First-principles data

HSE06 predicts that hafnon (HfSiO4) (under uniaxial strain of +0.5% in the [001] direction) (remark: doubtful: two programs disagree under PBEsol) has a distance from hafnium to the closest atom in its first coordination shell of 2.106 Å.
r2SCAN gives HfTi3O8 (space group Cm) a distance from hafnium to the closest atom in its first coordination shell of 1.993 Å and a maximum first-shell bond length around hafnium of 2.131 Å.
r2SCAN gives Hf5Zr3N8 (space group P2/m) a distance from hafnium to the closest atom in its first coordination shell of 2.229 Å and a maximum first-shell bond length around hafnium of 2.271 Å.
HSE06 gives HfAl2F8 (space group C2/m) a distance from hafnium to the closest atom in its first coordination shell of 1.995 Å and a maximum first-shell bond length around hafnium of 1.999 Å.
r2SCAN gives Hf2TiSiO8 (space group P2/m) a distance from hafnium to the closest atom in its first coordination shell of 2.021 Å and a maximum first-shell bond length around hafnium of 2.108 Å.
HSE06 predicts that Sr3Ca3HfO8 (space group C2/m) has a distance from hafnium to the closest atom in its first coordination shell of 2.087 Å and a maximum first-shell bond length around hafnium of 2.122 Å.
r2SCAN predicts that HfZr2Pd4As4 (space group Pm) has a distance from hafnium to the closest atom in its first coordination shell of 2.749 Å and a maximum first-shell bond length around hafnium of 3.199 Å.
r2SCAN gives HfZrMo4O16 (space group C2) a distance from hafnium to the closest atom in its first coordination shell of 2.105 Å and a maximum first-shell bond length around hafnium of 2.285 Å.